free-standing (101) slab of polar orthorhombic (Pca21) Hf0.5Zr0.5O2 with 8 cation layers, polar axis along c, alternating Hf and Zr planes, 2 OH⁻ adsorbed on the positive surface and 2 H⁺ on the negative surface per 37 Å² cell / r2SCAN+rVV10 (remark: not checked against measurements; it may have no barrier to the lower form; only metastable) / ⟨d_bond⟩ in cation layer 1 from the P+ face: 2.042 Å / ⟨d_bond⟩ in cation layer 2 from the P+ face: 2.143 Å / ⟨d_bond⟩ in cation layer 3 from the P+ face: 2.169 Å / ⟨d_bond⟩ in cation layer 4 from the P+ face: 2.156 Å / ⟨d_bond⟩ in cation layer 5 from the P+ face: 2.141 Å / ⟨d_bond⟩ in cation layer 6 from the P+ face: 2.158 Å
slab model of the monoclinic ZrO2 (001) surface (P21/c, free-standing, 6 cation layers), 1 HF adsorbed on each surface per 27 Å² cell / r2SCAN+rVV10 (remark: not checked against measurements) / average bond length in cation layer 1 from the surface (averaged over both surfaces): 2.116 Å / average bond length in cation layer 2 from the surface (averaged over both surfaces): 2.141 Å / average bond length in cation layer 3 from the surface (averaged over both surfaces): 2.143 Å
free-standing (111) slab of polar orthorhombic (Pca21) HfO2 with 5 cation layers, spontaneous polarization along c, positive termination gains 1 Cl⁻ and negative termination gains 1 H⁺, both per 45 Å² / r2SCAN+rVV10 (remark: not checked against measurements) / ⟨d_bond⟩ in cation layer 1 from the P+ face: 2.151 Å / ⟨d_bond⟩ in cation layer 2 from the P+ face: 2.131 Å / ⟨d_bond⟩ in cation layer 3 from the P+ face: 2.131 Å / ⟨d_bond⟩ in cation layer 4 from the P+ face: 2.130 Å / ⟨d_bond⟩ in cation layer 5 from the P+ face: 2.109 Å
substrate-free film of 3 cation layers cut parallel to (0001) from a wurtzite-type GaN crystal (P63mc), 2×2 cell, with 1 × (N³⁻ added on the positive face and N³⁻ taken off on the negative face) per 35 Å² cell / r2SCAN+rVV10 (remark: not checked against measurements) / ⟨d_bond⟩ in cation layer 1 from the P+ face: 1.965 Å / ⟨d_bond⟩ in cation layer 2 from the P+ face: 1.949 Å / ⟨d_bond⟩ in cation layer 3 from the P+ face: 1.885 Å
a free-standing (111) film of 5 cation layers cut from brookite (Pbca) TiO2, indexed on a 9.2 × 5.4 × 5.1 Å cell, bare / r2SCAN+rVV10 (remark: not checked against measurements) / average bond length in cation layer 1 from the surface (averaged over both surfaces): 1.900 Å / average bond length in cation layer 2 from the surface (averaged over both surfaces): 1.940 Å / average bond length in cation layer 3 from the surface (averaged over both surfaces): 1.942 Å